{"compound": "MgZnO₂ (Pmc21) with Ga replacing 12.5% of the Zn atoms, i.e. 2.6×10²¹ Ga atoms per cm³", "system": "ordered alloy, periodic array of neutral dopants, at the undoped r2SCAN lattice, no spin-orbit coupling", "method": "TASK on r²SCAN geometries", "remark": "the same calculation in HSE06 missed its lab check", "optical effective mass along a (undoped host with as many electrons in rigid bands) [m_e]": 0.585, "optical effective mass along b (undoped host with as many electrons in rigid bands) [m_e]": 0.621, "optical effective mass along c (undoped host with as many electrons in rigid bands) [m_e]": 0.593}
{"compound": "MgZnO2 (Pmc21) with Cl on 1.56% of the O sites (6.6×10²⁰ cm⁻³)", "system": "ordered alloy, periodic array of neutral dopants, site beside 2 Mg and 2 Zn, at the undoped r2SCAN lattice, site symmetry m, no spin-orbit coupling", "method": "r2SCAN meta-GGA", "remark": "the same calculation in HSE06 missed its lab check; another form is close in energy, and other methods may prefer it", "optical effective mass along a (undoped host with as many electrons in rigid bands) [m_e]": 0.429, "optical effective mass along b (undoped host with as many electrons in rigid bands) [m_e]": 0.448, "optical effective mass along c (undoped host with as many electrons in rigid bands) [m_e]": 0.439}